First-principles data

Compound & Symmetry & Functional & Remark & Formation energy per atom [eV per atom] \\
\hline
indium gallium telluride InGaTe₃ & Cmc2₁ & r²SCAN+D3(BJ) & - & -0.4 \\
Ru5Ni3 & P-6m2 & r²SCAN+rVV10 & doubtful: it includes the strain energy of another functional's geometry & 0.1 \\
Ti-Re-Mo compound Ti₅ReMo₂ & Pmm2 & PET-OMAD-S (machine-learned potential) & - & -0.1 \\
francium selenide Fr₂Se & Fm3̄m & HSE06 hybrid DFT & - & -1.1 \\
tin zinc antimonide SnZn₂Sb₂ & I4cm & optPBE-vdW & doubtful: it includes the strain energy of another functional's geometry & 0.1 \\
MgPt2AlGa & Fmm2 & GGA-PBEsol & - & -0.8 \\
Co-Ni-Cu compound Co₃Ni₂Cu₂ & R3m & DFT-LDA & doubtful: it includes the strain energy of another functional's geometry & 0.1 \\
Y-Sc-Hf-Ir compound Y₂ScHf₃Ir₆ & Immm & GGA-PBEsol & - & -0.8 \\
TaSi₂C₃ & Cmc2₁ & GGA-PBEsol & - & 0.0 \\
MnCoFe₄Pt₂Pd₂Ni₂ & Pm & GGA-PBEsol & - & 0.0 \\
NaAgF2 & C2/m & r2SCAN meta-GGA & - & -2.0 \\
GeRhTe₃ & R3̄ & r2SCAN meta-GGA & doubtful: it includes the strain energy of another functional's geometry & -0.3 \\
BaCu₂InSeS₃ & Cm & N12 & - & -0.7 \\
rhodium indium selenide Rh₄InSe₈ & F4̄3m & r²SCAN+SOC & - & -0.5 \\
CuTeSe & P213 & r2SCAN meta-GGA & - & -0.1 \\
CaMgAg5 & I-4m2 & PET-OMAD-S (machine-learned potential) & - & -0.2 \\
Sn₂PtS₄Se₂ & Cm & RPA@r²SCAN & - & -0.5 \\
cesium rubidium tin bromide CsRbSnBr₆ & F4̄3m & DFT-LDA & - & -1.6 \\
Ag4TeO4S & P213 & GGA-PBEsol & - & -0.7 \\
lanthanum platinum germanide LaPtGe₂ & Cmcm & r2SCAN meta-GGA & - & -1.0 \\
Sr2Mg2ZnCu3Si4 & Cm & HSE06 hybrid DFT & - & -0.3 \\
calcium yttrium selenide CaY₅Se₆ & C2/m & BEEF-vdW & doubtful: it includes the strain energy of another functional's geometry & -1.8 \\
HfTiSiGeO8 & Imm2 & BEEF-vdW & - & -2.6 \\
Rb₂Li₂ZnCdSe₄ & C222 & GGA-PBEsol & - & -1.0 \\
Ti-Fe-Ir compound Ti₃FeIr₂ & P4/mmm & HSE06 hybrid DFT & doubtful: it includes the strain energy of another functional's geometry & -0.7 \\
Co₄AlSi₃Ge₄ & I4̄2m & r2SCAN meta-GGA & - & -0.2 \\
Au-Sn compound Au₂Sn₃ & P6₃/mmc & rev-vdW-DF2 & doubtful: it includes the strain energy of another functional's geometry & -0.2 \\
Ca2MgInO & P4/mmm & r2SCAN meta-GGA & - & -1.4 \\
VW2GeSi5 & I4mm & r²SCAN+SOC & doubtful: it includes the strain energy of another functional's geometry & -0.3 \\
yttrium scandium niobium oxide YScNb₂O₈ & I4̄ & LAK & doubtful: it includes the strain energy of another functional's geometry & -3.5 \\
zirconium nickel silicide ZrNiSi & I4/mmm & rMS-RPBEl & - & -0.9 \\
Sr3Ga3Si2SbO14 & P321 & HSE06 hybrid DFT & - & -2.6 \\